With r2SCAN, we obtain for Rh2Sn3Ge (space group Fmm2) (on the lattice of Rh2InSn3) (remark: without LO-TO splitting) a highest phonon wavenumber at q = 0 (without LO–TO splitting) of 223 cm-1. With PBEsol, we obtain for K5PS (space group P4/mmm, No. 123) (remark: without LO-TO splitting) a highest phonon wavenumber at q = 0 (without LO–TO splitting) of 184 cm-1. Calculations on Fe4ZrSi3 (space group P4/mmm, No. 123) with SevenNet-0 (machine-learned potential) (remark: without LO-TO splitting) yield a highest phonon wavenumber at q = 0 (without LO–TO splitting) of 391 cm-1. With r2SCAN, we obtain for AgSnSb (space group F-43m) (+2.25% uniaxial strain along [001], other dimensions held) (remark: without LO-TO splitting) a highest phonon wavenumber at q = 0 (without LO–TO splitting) of 100 cm-1. With PBEsol, we obtain for VMnGa (space group I4mm, No. 107) (+0.75% uniaxial strain parallel to [001]) (remark: without LO-TO splitting) a highest phonon wavenumber at q = 0 (without LO–TO splitting) of 347 cm-1. Calculations on L12 MnPt3 (space group Pm-3m) (-1.6% biaxial strain in the (110) plane) with PBEsol (remark: without LO-TO splitting) yield a highest phonon wavenumber at q = 0 (without LO–TO splitting) of 225 cm-1. Calculations on MoPd2 (space group Immm, No. 71) with PET-MAD-S 1.6 (machine-learned potential) (remark: without LO-TO splitting) yield a highest phonon wavenumber at q = 0 (without LO–TO splitting) of 222 cm-1. Calculations on Y2SSe2 (space group Immm, No. 71) with PBEsol (remark: without LO-TO splitting) yield a highest phonon wavenumber at q = 0 (without LO–TO splitting) of 266 cm-1. Calculations on Li2CaCl2Br2 (space group Cmmm, No. 65) with r2SCAN (remark: without LO-TO splitting) yield a highest phonon wavenumber at q = 0 (without LO–TO splitting) of 315 cm-1. With r2SCAN, we obtain for ThSiSe (space group I4/mmm, No. 139) (shear strain of +3% between the [110] and [001] directions) (remark: without LO-TO splitting) a highest phonon wavenumber at q = 0 (without LO–TO splitting) of 314 cm-1. With PBEsol, we obtain for MoNiAu2 (space group P4mm, No. 99) (remark: without LO-TO splitting) a highest phonon wavenumber at q = 0 (without LO–TO splitting) of 256 cm-1. Calculations on Pt2Te (space group P63/mmc, No. 194) with r2SCAN (remark: without LO-TO splitting) yield a highest phonon wavenumber at q = 0 (without LO–TO splitting) of 165 cm-1. Calculations on PbZn3Se3Te (space group R3m, No. 160) with r2SCAN (remark: without LO-TO splitting) yield a highest phonon wavenumber at q = 0 (without LO–TO splitting) of 216 cm-1. With HSE06, we obtain for Ca2NiPtIn4 (space group Amm2, No. 38) (remark: without LO-TO splitting) a highest phonon wavenumber at q = 0 (without LO–TO splitting) of 198 cm-1. Calculations on BaCu3Si (space group R3m, No. 160) with PET-MAD-S 1.6 (machine-learned potential) (remark: doubtful: the cell isn't fully relaxed; without LO-TO splitting) yield a highest phonon wavenumber at q = 0 (without LO–TO splitting) of 329 cm-1. Calculations on Au4Cu2Ga (space group I4/mmm) with PET-OMat-S (machine-learned potential) (remark: doubtful: it relaxed to a cell whose proportions differ from the given one's by over 8%; without LO-TO splitting) yield a highest phonon wavenumber at q = 0 (without LO–TO splitting) of 190 cm-1.